Crystal	System	Functional	Remark	Core-level Si 2p3/2 binding energy (from the vacuum level of the adsorbate-free surface, calibrated to one measured line) [eV]	Core-level Si 2p3/2 binding-energy shift (relative to the substrate's own line) [eV]
Si(100)-(2×1) with the dangling bond of every dimer atom saturated by one H	surface Si atom (bonded to 3 Si, and to Sb of the adsorbate; level with the adsorbate-free surface's top heavy atom) beside the adsorbed product of the step Si-H* + Sb(OEt)3 → Si-Sb(OEt)2* + EtOH, coverage 0.85 per nm²	HSE06 ΔSCF on r²SCAN+rVV10 geometries	its lab check passed, but had no case like this; the product may have lower forms; less sure, as electrons probably drifted into a level that the hole pulls down	103.97	0.06